DFT results

## HfTiWAu (P4/nmm)
r2SCAN meta-GGA results
volume: 17.4 Å³ per atom

## GaV2O4 (I41/amd)
r²SCAN+U results
mass density: 5.32 g cm⁻³
decomposition energy (negative if stable): -44 meV atom⁻¹

## Ca$_{5}$MgFe$_{4}$(CO$_{2}$)$_{2}$(CO$_{3}$)$_{12}$ (P$\bar{1}$, triclinic)
r²SCAN+U results
shear elastic modulus: 19 GPa
modulus of elasticity: 48 GPa

## (211) Al$_{2}$VO$_{4}$ surface (P4$_{1}$22, tetragonal)
r²SCAN+U results
remark: may be polar
surface energy σ: 2.00 J/m²

## MgGa2TiO6 (Pna21)
r²SCAN+rVV10 results
net spin moment: 0.00 μB per atom

## Ca$_{3}$N$_{2}$ (P$\bar{4}$c2, tetragonal)
r2SCAN meta-GGA results
volume: 17.2 Å³ per atom

## CaCd$_{2}$Cl$_{6}$ (P$\bar{3}$1m, trigonal)
r2SCAN meta-GGA results
net spin moment: 0.00 μB per atom

## PdSb$_{2}$O$_{6}$ (P$\bar{3}$1m, trigonal)
r2SCAN meta-GGA results
volume: 12.3 Å³ per atom